According to DFT (PBE), LiSbSe2 (I41/amd) (+0.75% biaxial strain in the (100) plane) has a calculated band gap of 0.00 eV. According to GW (G0W0 from PBE), In4SeS3 (Pm, monoclinic) has a calculated band gap of 1.32 eV. At the DFT (PBEsol) level, a nanosheet of SnSSe shows a calculated band gap of 0.81 eV. According to rVV10, α-beryllium dichloride has a calculated band gap of 6.20 eV. According to DFT (PBEsol), the scandium gallium nitride ScGaN2 (P4/mmm, tetragonal) (-0.5% biaxial strain parallel to (100)) has a calculated band gap of 0.00 eV. According to DFT (PBE), Sn5SiGe6 (P31m) (+1.5% shear strain between [1-100] and [11-20]) has a calculated band gap of 0.00 eV. At the DFT (PBEsol) level, rock-salt scandium(III) nitride (-2.4% [110] uniaxial strain, lateral dimensions fixed) shows a calculated band gap of 0.00 eV. As measured, unstrained ScN (Fm-3m) has a band gap of 0.9 eV. According to PBE0, the magnesium zinc cadmium oxide Mg4ZnCdO6 (Pm, monoclinic) (+1% biaxial strain parallel to (001)) has a calculated band gap of 4.77 eV.